{"compound": "orthorhombic Ba₂Si₅N₈", "space_group": "Pmn2₁", "method": "r2SCAN+rVV10", "volume per atom [Å^3/atom]": 13}
{"compound": "trigonal MgBe₂P₂", "space_group": "P-3m1", "method": "evGW0 from r2SCAN", "minimum vertical QP gap in eigenvalue-only self-consistent GW with fixed W (evGW0) [eV]": 3.83}